DFT results

At the r2SCAN level, Cu at the Σ5 (310)[001] symmetric tilt grain boundary in bcc Mo (one solute atom per 0.78 nm²) (remark: this method missed its lab check) shows a solute segregation energy to the lowest-energy site from a substitutional site in bulk Mo (negative if bound) of -0.54 eV.